We ran r²SCAN on Ni₃In₂S₂ in R3̄m, #166 and found that its magnetic moment is 0.0 μ_B/atom.

When La₄Ac in Cmcm, #63 is calculated with r²SCAN+rVV10, the magnetic moment is 0.0 μ_B/atom.

We ran r²SCAN+rVV10 on TlLaSe₂ in Fd3̄m, #227 and found that its magnetic moment is 0.0 μ_B/atom.

We ran GGA-PBEsol on Hf₂SnH in I4/mcm, #140 and found that its magnetic moment is 0.0 μ_B/atom.

We ran r²SCAN on In₂GaAlO₆ in P6̄m2, #187 and found that its magnetic moment is 0.0 μ_B/atom.

When SrFe₂Al₆Si₃ in P6/mmm, #191 is calculated with r²SCAN, the magnetic moment is 0.0 μ_B/atom.

We ran optB86b-vdW on AuSiP in P6̄m2, #187 and found that its magnetic moment is 0.0 μ_B/atom.

We ran r²SCAN on Sc2Zr4TiIr3 in P4/mbm and found that its magnetic moment is 0.0 μ_B/atom.

We ran r²SCAN+rVV10 on HgCdS₂ in Pmn2₁, #31 and found that its magnetic moment is 0.0 μ_B/atom.

We ran r²SCAN+rVV10 on LiScTe₂ in P3̄m1, #164 and found that its magnetic moment is 0.0 μ_B/atom.

When KCdF3 in R-3c is calculated with vdW-DF3-opt2, the magnetic moment is 0.0 μ_B/atom.

We ran r²SCAN on Zr₂BS MAX phase and found that its magnetic moment is 0.0 μ_B/atom.

We ran r²SCAN on BaSb₂Te₅ in P4/mmm, #123 and found that its magnetic moment is 0.0 μ_B/atom.

We ran r²SCAN on KBa₂Bi₃O₉ in P3̄m1, #164 and found that its magnetic moment is 0.0 μ_B/atom.

We ran r²SCAN+rVV10 on β-copper iodide in P3̄m1, #164 and found that its magnetic moment is 0.0 μ_B/atom.

When Tl₄Te₃ in I4̄3d, #220 is calculated with r²SCAN+rVV10, the magnetic moment is 0.0 μ_B/atom.

When BaZn₂Ge₂ in I4/mmm, #139 is calculated with r²SCAN, the magnetic moment is 0.0 μ_B/atom.

We ran r²SCAN on NiAl₅ in I4/mcm, #140 and found that its magnetic moment is 0.0 μ_B/atom.

When Na₆Pd₂As in P6̄2m, #189 is calculated with r²SCAN, the magnetic moment is 0.0 μ_B/atom.

When Ta₅O₁₁ in P4̄m2, #115 is calculated with r²SCAN+rVV10, the magnetic moment is 0.0 μ_B/atom.

When TaNbTe₆ in Pm, #6 is calculated with r²SCAN+rVV10, the magnetic moment is 0.0 μ_B/atom.

When LiTlHgO₃ in C2/m, #12 is calculated with r²SCAN, the magnetic moment is 0.0 μ_B/atom.

When yavapaiite-type BaTi(PO₄)₂ is calculated with r²SCAN+rVV10, the magnetic moment is 0.0 μ_B/atom.

When CsAgPdBr₆ in F4̄3m, #216 is calculated with r²SCAN+rVV10, the magnetic moment is 0.0 μ_B/atom.